r²SCAN+rVV10 predicts that Al₂CS [P3̄m1, No. 164] (temperature: 300) has a highest principal lattice thermal conductivity (LTC) at 300 K from an r2SCAN phonon BTE calculation of 109.34 W m-1 K-1, an average lattice thermal conductivity κL at 300 K without isotope scattering (Boltzmann transport equation, r2SCAN) of 75.23 W m-1 K-1, a proportion of heat-carrying phonon scattering due to four-phonon interactions in an r2SCAN BTE calculation at 300 K of 3.1 %, a κ-weighted median phonon MFP (r2SCAN, BTE, 300 K) of 363.6 nm, an a-axis lattice thermal conductivity at 300 K (r2SCAN, phonon BTE) of 109.34 W m-1 K-1 and a b-axis lattice thermal conductivity at 300 K from the Boltzmann transport equation with r2SCAN of 109.34 W m-1 K-1.
r2SCAN meta-GGA predicts that ZrSnO₄ [Cmmm, No. 65] (temperature: 300) has a highest principal lattice thermal conductivity (LTC) at 300 K from an r2SCAN phonon BTE calculation of 39.30 W m-1 K-1, an average lattice thermal conductivity κL at 300 K without isotope scattering (Boltzmann transport equation, r2SCAN) of 30.31 W m-1 K-1, a proportion of heat-carrying phonon scattering due to four-phonon interactions in an r2SCAN BTE calculation at 300 K of 4.0 %, a κ-weighted median phonon MFP (r2SCAN, BTE, 300 K) of 63.3 nm, an a-axis lattice thermal conductivity at 300 K (r2SCAN, phonon BTE) of 25.36 W m-1 K-1 and a b-axis lattice thermal conductivity at 300 K from the Boltzmann transport equation with r2SCAN of 23.70 W m-1 K-1.
r²SCAN+rVV10 gives HgZnSe2 [Pna21] a highest principal lattice thermal conductivity (LTC) at 300 K from an r2SCAN phonon BTE calculation of 0.78 W m-1 K-1.
r2SCAN meta-GGA gives MgCo₂O₄ [P2/m, No. 10] a highest principal lattice thermal conductivity (LTC) at 300 K from an r2SCAN phonon BTE calculation of 46.86 W m-1 K-1 and a κ_lat/α_linear (r2SCAN, 300 K) of 4.31 MW/m.